Simulation summary

compound; space group; system; method; remark; result
Mo(110) slab with a p(2×1) array of O adatoms in threefold-coordinated hollows (½ monolayer); -; "O atom (in C5MoO5; bonded to C, and to Mo of the surface; O-C 1.25 Å, O-surface Mo 2.17 Å) of reacted Mo(CO)6 (split into C5MoO5 (on Mo and O) and CO (on Mo)), 0.89 nm⁻² coverage"; r2SCAN ΔSCF on r2SCAN+rVV10 geometries; "not checked against measurements; other products may be lower"; "core-level shift (CLS) of O 1s, after addition of the surface's pre-adsorption work function, with respect to O bound to C in the free hexacarbonylmolybdenum(0) molecule -3.77 eV; initial-state part of the O 1s shift (relative to O bonded to C in gaseous hexacarbonylmolybdenum, after adding the adsorbate-free surface's work function) -0.71 eV; final-state (screening) part of the O 1s shift (relative to O bonded to C in gaseous hexacarbonylmolybdenum, after adding the adsorbate-free surface's work function) -3.06 eV"
amorphous In-Ga-Zn oxide (In:Ga:Zn = 5:1:6); -; "O atom (of a hydroxyl; neighbours Zn at 2.03 Å (which has 4 O), In at 2.16 Å (5 O); H at 1.018 Å; 1.02 Å from the defect) at interstitial H (charge -1; as a hydroxyl; nearest metals Zn at 2.3 Å, In at 2.6 Å, In at 2.8 Å, Zn at 2.9 Å and In at 2.9 Å)"; HSE06 ΔSCF on r2SCAN geometries; "a learned potential made the glass; it may ionize in a larger cell; metals trap two of the electrons, and in HSE06 such forms are almost never as stable as charge +1; without the cell's charged background, about 0.2 eV higher per unit of positive charge"; oxygen 1s core-level binding energy minus its mean value in the film without defects 0.82 eV
InGaZnO4 quenched into the amorphous state at 3 K ps⁻¹; -; O atom (neighbours Zn at 1.97 Å (which has 4 O), Zn at 2.13 Å (5 O), In at 2.18 Å (6 O), In at 2.21 Å (5 O)), defect-free quenched configuration #8; r2SCAN ΔSCF; "not checked against measurements; a learned potential made the glass"; oxygen 1s core-level binding energy minus its mean value in the film without defects 0.15 eV
amorphous SiO2 with 4.1 Si-CH3 groups/nm²; -; "O atom (in C4H8O; bonded to C, and to Si of the surface) of reacted butanal (turned into C5H11O (with CH3 from the slab, on Si)), 0.69 nm⁻² coverage"; PBEsol ΔSCF on r2SCAN+rVV10 geometries; "not checked against measurements; one small patch, and a learned potential made the glass; other products may be lower"; core-level O 1s binding-energy shift (relative to O bonded to C in gaseous butanal) -1.49 eV
HfO2/SiO2 on Si(001) (model 2); -; "O atom (bonded to 2 Si at 1.60 to 1.68 Å with an angle of 146°; 3.0 Å from the defect's centre; 1.0 Å into the amorphous SiO2 from the Si/SiO2 interface at the channel's upper face) at a Si dangling bond (backed by three Si) (charge -1; 0.4 Å into the Si from the Si/SiO2 interface at the channel's upper face) in a stack"; PBEsol ΔSCF on HSE06 geometries; "atoms' shifts narrowly missed their lab check; one small model of the interface"; "O 1s CLS vs. the same atom with the defect absent -0.44 eV; ΔE_B^initial(O 1s) vs. the same atom without the defect -0.46 eV; final-state (screening) contribution to the O 1s binding energy shift relative to the same atom in the defect-free structure 0.02 eV"
am-Ga2O3; -; "O atom (of a hydroxyl; neighbours Ga at 1.96 Å (which has 4 O), Ga at 2.15 Å (6 O), Ga at 2.25 Å (5 O); H at 0.979 Å; 0.98 Å from the defect) at interstitial H (charge +1; as a hydroxyl; nearest metals Ga at 2.5 Å, Ga at 2.7 Å, Ga at 2.8 Å, Ga at 2.8 Å and Ga at 2.8 Å)"; r2SCAN ΔSCF; "a learned potential made the glass; without the cell's charged background, about 0.2 eV higher per unit of positive charge"; oxygen 1s core-level binding energy minus its mean value in the film without defects 1.76 eV
surface-hydroxylated m-HfO2(-111) (2.3 OH_t and 2.3 OH_br per nm²); -; "O atom (bonded to H and C; donating an H bond to O) of intact adsorbed tBuCOOH, 0.76 nm⁻² coverage"; HSE06 ΔSCF on r2SCAN+rVV10 geometries; "not checked against measurements; at best metastable, as a reacted form is lower"; core-level O 1s binding-energy shift (relative to O bonded to H and C in gaseous tBuCOOH) -1.80 eV
C-type scandium oxide; -; N_O–Vac_O pair, charge +1, atom: O with 4 Sc at 1.97 to 2.21 Å, 4.3 Å from the defect; r2SCAN ΔSCF; such values missed their lab check; "O 1s core-electron binding energy shift (ΔCEBE) relative to the pristine lattice 0.57 eV; initial-state contribution to the O 1s core-level shift relative to the perfect crystal 0.54 eV; screening contribution to the O 1s binding-energy shift with respect to the pristine crystal 0.03 eV"
wurtzite gallium nitride; -; O_N–H_i pair, charge 0, atom: O with 4 Ga at 1.92 to 2.13 Å, part of the defect; HSE06 ΔSCF on r2SCAN geometries; such values missed their lab check; O 1s XPS chemical shift vs. O on the N site (q = +1) -1.11 eV
SiO2 on Si(001) (model 4); -; "O atom (bonded to 2 Si at 1.62 Å with an angle of 125°; 7.5 Å into the amorphous SiO2 from the interface) in a stack"; PBEsol ΔSCF on HSE06 geometries; "atoms' shifts narrowly missed their lab check; one small model of the interface"; "ΔBE(O 1s) vs. the amorphous SiO2 interior mean 0.00 eV; initial-state O 1s CLS (vs. a-SiO2 interior average) -0.07 eV; total minus initial-state O 1s core-level shift (both relative to the mean line inside the amorphous SiO2) 0.07 eV"
am-In2O3; -; "O atom (of a hydroxyl; neighbours In at 2.13 Å (which has 6 O), In at 2.29 Å (6 O), In at 2.36 Å (6 O); H at 0.997 Å; 1.0 Å from the defect) at interstitial H (charge -1; as a hydroxyl; nearest metals In at 2.6 Å, In at 2.7 Å, In at 2.8 Å, In at 2.9 Å and In at 2.9 Å)"; LAK ΔSCF on r2SCAN geometries; "a learned potential made the glass; it may ionize in a larger cell; metals trap two of the electrons, and in HSE06 such forms are almost never as stable as charge +1; includes a lasting rearrangement of the glass; without the cell's charged background, about 0.2 eV higher per unit of positive charge"; oxygen 1s core-level binding energy minus its mean value in the film without defects 1.48 eV
amorphous ternary oxide containing indium and gallium in a mole ratio of 1 to 1; -; "O atom (of a hydroxyl; neighbours In at 2.18 Å (which has 6 O), In at 2.24 Å (6 O), In at 2.61 Å (5 O); H at 0.975 Å; 0.97 Å from the defect) at interstitial H (charge -1; as a hydroxyl; nearest metals In at 2.4 Å, In at 2.5 Å, Ga at 2.8 Å, In at 2.9 Å and In at 3.0 Å)"; LAK ΔSCF on r2SCAN geometries; "a learned potential made the glass; it may ionize in a larger cell; metals trap two of the electrons, and in HSE06 such forms are almost never as stable as charge +1; includes a lasting rearrangement of the glass; without the cell's charged background, about 0.2 eV higher per unit of positive charge"; oxygen 1s core-level binding energy minus its mean value in the film without defects 0.89 eV
SiO2 on Si0.75Ge0.25(110) strained to Si; -; "O atom (bonded to 2 Si at 1.61 to 1.64 Å with an angle of 137°; 2.6 Å from the defect's centre; 5.4 Å into the amorphous SiO2 from the interface) at an O vacancy (charge 0; 4.7 Å into the amorphous SiO2 from the interface) in a stack"; r2SCAN ΔSCF on HSE06 geometries; "atoms' shifts narrowly missed their lab check; one small model of the interface"; O 1s CLS vs. the same atom with the defect absent -0.30 eV
zircon-type hafnium silicate; -; point defect Vac_Hf, charge -2, atom: O with 1 O at 1.49 Å, 1 Si at 1.71 Å and 1 Hf at 2.35 Å, 2.3 Å from the defect; PBEsol ΔSCF on r2SCAN geometries; "such values missed their lab check; less sure, as charge may have moved towards the hole"; O 1s core-electron binding energy shift (ΔCEBE) relative to the pristine lattice 1.63 eV
amorphous phase of In-Ga-Zn-O with 3:1:1 cation stoichiometry; -; O atom (neighbours Ga at 1.94 Å (which has 4 O), In at 2.07 Å (4 O), In at 2.19 Å (6 O), In at 2.30 Å (6 O)), defect-free quenched configuration #2; HSE06 ΔSCF on r2SCAN geometries; "not checked against measurements; a learned potential made the glass"; oxygen 1s core-level binding energy minus its mean value in the film without defects 0.98 eV
m-phase HfO2(010) film between TiN(001) contacts; -; "O atom (bonded to 3 Hf at 2.02 to 2.09 Å; 2.5 Å from the defect's centre; 4.3 Å into the monoclinic HfO2(010) from the electrode's outer plane) at interstitial O (2.1 Å into the monoclinic HfO2(010) from the electrode's outer plane) in a stack"; LAK ΔSCF on r2SCAN geometries; "atoms' shifts narrowly missed their lab check; one small model of the interface; the stack has a lower, rebuilt form; includes a wider rearrangement of the stack; atoms move off their sites"; O 1s CLS vs. the same atom with the defect absent -0.76 eV
non-crystalline La2O3 layer over a non-crystalline HfO2 underlayer; -; "O atom (bonded to 2 Hf at 2.05 to 2.09 Å and 2 La at 2.47 to 3.07 Å; 0.4 Å into the amorphous HfO2 from the interface) in a stack"; HSE06 ΔSCF; "atoms' shifts narrowly missed their lab check; one small model of the interface; includes this model's interface dipole"; ΔBE(O 1s) vs. the amorphous La2O3 interior mean 1.08 eV
amorphous ternary oxide containing indium and zinc in a mole ratio of 1 to 3; -; "O atom (neighbours Zn at 1.95 Å (which has 4 O), Zn at 1.97 Å (4 O), In at 2.17 Å (6 O), In at 2.19 Å (5 O); 2.5 Å from the defect) at interstitial H (charge -1; as H on metal; nearest metals Zn at 1.8 Å, Zn at 1.9 Å, In at 2.1 Å, Zn at 2.9 Å and Zn at 3.0 Å)"; r2SCAN ΔSCF; "not checked against measurements; a learned potential made the glass; usually not the lowest form at this charge; without the cell's charged background, about 0.2 eV higher per unit of positive charge"; oxygen 1s core-level binding energy minus its mean value in the film without defects -0.37 eV
Al2O3 film on a cation-terminated (001) In0.5Ga0.5As substrate; -; "O atom (bonded to 4 Al at 1.88 to 1.97 Å; 2.6 Å into the amorphous Al2O3 from the interface) in a stack"; PBEsol ΔSCF on HSE06 geometries; "atoms' shifts narrowly missed their lab check; one small model of the interface; the alloy is an ordered stand-in"; "ΔBE(O 1s) vs. the amorphous Al2O3 interior mean -0.28 eV; initial-state O 1s CLS (vs. a-Al2O3 interior average) 0.12 eV; total minus initial-state O 1s core-level shift (both relative to the mean line inside the amorphous Al2O3) -0.40 eV"
SiO2/4H-SiC structure with polar interfaces; -; "O atom (bonded to 1 H at 0.96 Å and 1 Si at 1.60 Å with an angle of 120°; 3.9 Å from the defect's centre; 3.4 Å into the amorphous SiO2 from the interface at the Si face (0001) of 4H-SiC) at interstitial H (charge -1; 4.7 Å into the amorphous SiO2 from the interface at the C face (000-1) of 4H-SiC) in a stack"; r2SCAN ΔSCF on HSE06 geometries; "atoms' shifts narrowly missed their lab check; one small model of the interface"; O 1s core-level shift with respect to the mean binding energy in the interior of a-SiO2 without the defect -1.02 eV
bare Ru(0001); -; "O atom (in C13H17HfO; bonded to C and Hf, and to Ru of the surface) of reacted Hf(MeCp)2Me(OMe) (split into C13H17HfO (on Ru) and CH3 (on Ru)), coverage 0.63 per nm²"; PBEsol ΔSCF on r2SCAN+rVV10 geometries; "not checked against measurements; other products may be lower"; core-level O 1s binding-energy shift (relative to O bonded to C and Hf in gaseous Hf(MeCp)2Me(OMe), after adding the adsorbate-free surface's work function) 0.36 eV
amorphous ternary oxide containing indium and gallium in a mole ratio of 3 to 1; -; O atom (neighbours Ga at 1.82 Å (which has 4 O), Ga at 1.91 Å (5 O), In at 2.15 Å (6 O)), defect-free quenched configuration #4; r2SCAN ΔSCF; "not checked against measurements; a learned potential made the glass"; oxygen 1s core-level binding energy minus its mean value in the film without defects -0.30 eV
amorphous ternary oxide containing indium and zinc in a mole ratio of 1 to 5; -; "O atom (of a hydroxyl; neighbours Zn at 1.99 Å (which has 4 O), Zn at 2.00 Å (4 O), Zn at 2.08 Å (4 O); H at 0.977 Å; 0.98 Å from the defect) at interstitial H (charge +1; as a hydroxyl; nearest metals Zn at 2.5 Å, Zn at 2.5 Å, Zn at 2.5 Å, Zn at 2.6 Å and Zn at 2.7 Å)"; LAK ΔSCF on r2SCAN geometries; "a learned potential made the glass; without the cell's charged background, about 0.2 eV higher per unit of positive charge"; oxygen 1s core-level binding energy minus its mean value in the film without defects 2.08 eV
4H-silicon carbide; P63mc, #186; F_i–O_i pair, 4H polytype, charge -1, on the C site with 4 Si at 1.88 to 1.90 Å, atom: O with 1 C at 1.43 Å and 2 Si at 1.63 to 1.91 Å, part of the defect; HSE06 ΔSCF on r2SCAN geometries; such values missed their lab check; O 1s XPS chemical shift vs. O on the C site (q = +2) -2.69 eV